- NiAlTe (space group R3m): r2SCAN+rVV10 ε$_1$ at 633 nm 6.8, imaginary part of the dielectric function at 633 nm 16